Calculated properties

Within GW (G0W0@PBE), ordered AlSb0.5As0.5 (space group P-4m2) is found to have a theoretical bandgap energy of 1.3 eV.

Within PBE, the neutral Ba vacancy in Ba2ScTaO6 (barium scandium tantalum oxide) (space group P4/mmm) (supercell of 30 atoms) is found to have a mean radial displacement of the defect's first coordination shell (positive outward) of 0.066 angstrom and a maximum host-atom displacement of 0.116 angstrom.

The (001) surface plane of LiNbO3 (lithium niobium oxide) (space group C2/c) (film 19.6 angstroms in thickness) was studied in WC, where its theoretical minimum direct energy gap equals 2.860 eV. Experimentally, bulk LiNbO3 (R3c) has a smallest direct gap of 4.3 eV (single crystal, 298 K, direct transition).

Within HSE06@PBE, the (100) surface plane of SiGe5 (space group I-4m2) (slab thickness 8.0 Å, H-passivated) is found to have a theoretical minimum direct energy gap of 1.833 eV.

Cs2AgBiI5Br (space group I4mm) was studied in PBEsol, where its K0 equals 23 GPa.

The (010) surface plane of ordered In0.25Al0.75N (space group Cm) (film 4.8 angstroms in thickness) was studied in HSE06@PBE, where its E_vac − E_VBM equals 6.1 eV.

Within PBE+D3(BJ), a sheet of Hf2ZrSe6 (space group P-31m) (2 layers) is found to have a CBM depth below vacuum of 5.1 eV.

The (10-10) surface plane of wurtzite AlSb (film 11.3 angstroms in thickness) was studied in PBE0@PBE, where its theoretical bandgap energy equals 2.3 eV. As measured, bulk AlSb (sphalerite, F-43m) has a band gap of 1.6 eV (298 K).

Within PBE, Hf-site Zr in ordered Hf0.5Ti0.5Si2 (space group F222) (sublattice concentration 1/6) is found to have a density of states within about 0.4 eV of the Fermi energy of 0.353 states/eV per atom.

Within PBEsol, the (101) surface plane of CuO (copper oxide) (space group P42/mmc) (film 7.7 angstroms in thickness) is found to have an electron work function of 5.1 eV. Experiment gives CuO (C2/c) a work function of 5.34 eV (photoemission).

Within PBEsol, the (010) surface plane of TiVS2 (titanium vanadium sulfide) (space group Pmc21) (film 17.4 angstroms in thickness) is found to have a surface energy σ of 1.8 J m-2.

Ti5CoIn2N2 (titanium cobalt indium nitride) (space group I4/mmm) was studied in PBEsol (remark: not the ground state), where its lattice constant a equals 5.858 angstrom and its unit cell dimension c equals 7.997 angstrom.

Within revTPSS, ordered LaPd2Ga1.5Al1.5 (space group P6/mmm) is found to have a density of states within about 0.4 eV of the Fermi energy of 0.433 states/eV per atom.

Within r²SCAN+D3(BJ), a two-dimensional structure of Tl2O (thallium oxide) (space group R-3m) (3-layer-thick film) is found to have a theoretical bandgap energy of 1.0 eV.

The (11-20) surface of RuPt (space group P-6m2) (9.6 Å film) was studied in r²SCAN+rVV10, where its electron work function equals 5.0 eV.

Within PBE, intermetallic CoPtAuCu (space group Pmm2) is found to have a density of states within about 0.2 eV of the Fermi energy of 0.905 states/eV per atom, a Fermi-surface average of vF of 2.840 10⁵ m/s, a near-EF spin polarization of -69.76 % and a maximum local spin moment of 1.972 μB.